Calculations on Al3PAsSb in C2221 (at 4.5 GPa) with WC yield a theoretical smallest direct gap of 1.060 eV.

Calculations on zinc oxide (ZnO) (sheared by +4.5% between the [0001] and [11-20] axes) with PET-OMat-S+D3(BJ) (machine-learned potential) yield an elastic strain energy of 2.978 meV per atom and a shear stress of 1.651 GPa.

With HISS, we obtain for GaB2N2P in P3m1 a N(E) within ~0.4 eV of E_F of 0.074 states/eV per atom.

Calculations on YZrSnC in P63mc with DFT-PBEsol yield a single-crystal elastic constant C33 of 208.3 GPa, a single-crystal elastic constant C44 of 69.03 GPa, a ν_VRH of 0.230, an isotropic aggregate V_P of 5.582 km s⁻¹, a v_t (polycrystal) of 3.304 km s⁻¹ and a Θ_D (elastic) of 405.7 K.

Calculations on InYSn2 in P4/mmm with vdW-DF (remark: without LO-TO splitting) yield a top zone-centre optical mode of 134 1/cm.

Calculations on wurtzite-derived Zn3MoN4 (under biaxial strain of -3% in the (001) plane, other dimensions fixed) with r²SCAN+SOC yield a theoretical electronic band gap of 2.42 eV.

With hybrid DFT (HSE06), we obtain for RuAl5 in P-3m1 a ΔE_f of -0.21 eV per atom.

Calculations on Li3CrMo2O6 in C2/m with r²SCAN+SOC (remark: not the ground state; doubtful) yield a N(E) within ~0.4 eV of E_F of 0.096 states/eV per atom, a largest local spin magnetic moment μ_spin of 2.370 μB and a maximum absolute local orbital moment of 0.022 μB.

With DFT-PBEsol, we obtain for LuTaN2 in P63/mmc a theoretical electronic band gap of 0.00 eV.

Calculations on RbNiAsF6 in P3 (using the RbNiSbF6 cell parameters) with DFT (r2SCAN) (remark: without LO-TO splitting) yield a top zone-centre optical mode of 519 1/cm.

Calculations on ZrPd2O6 in P-31m with mBJ yield a theoretical electronic band gap of 2.15 eV.

With HISS, we obtain for Ti4SiCN2 in Pmm2 a N(E) within ~0.2 eV of E_F of 0.248 states/eV per atom.